Calculated properties

1. PtYSi (Pnma): r2SCAN computed band gap 0.00 eV
2. La2B4O9 (P-1): HSE06 computed band gap 6.89 eV
3. ScNaRbF<sub>5</sub> (C2/c): HSE06 computed band gap 8.75 eV
4. UNiRbS<sub>4</sub> (P2<sub>1</sub>/m): HSE06 computed band gap 0.21 eV
5. MgTmTbS<sub>4</sub> (Imma): HSE06 (remark: 4f levels left out) computed band gap 2.75 eV
6. Mg2Cu2Ga3 (C2/m): r2SCAN computed band gap 0.00 eV
7. TiZrN<sub>2</sub> (P4/mmm): HSE06 computed band gap 0.00 eV
8. MoW<sub>2</sub>Se<sub>4</sub>S<sub>2</sub> (P3m1): HSE06 computed band gap 0.72 eV
9. PbNiScLi (F-43m): HSE06 computed band gap 0.50 eV
10. IrHCl4 (#15): HSE06 computed band gap 3.49 eV
11. lead(IV) oxide (PbO<sub>2</sub>) (I4/m): HSE06 computed band gap 1.38 eV [measured: PbO2 (β, P42/mnm): optical gap = 1.7 eV]
12. RhSbP (P21/c): HSE06 computed band gap 0.73 eV
13. SnScCuSe<sub>2</sub>S (Cmcm): HSE06 computed band gap 1.63 eV
14. C<sub>6</sub>H<sub>10</sub>N<sub>8</sub>S<sub>2</sub> (C2/c): HSE06 computed band gap 5.00 eV
15. GaIn<sub>8</sub>Ca<sub>2</sub> (P4/mmm): r2SCAN computed band gap 0.00 eV
16. SrTlCl<sub>3</sub> (Cmcm): r2SCAN+rVV10 computed band gap 4.31 eV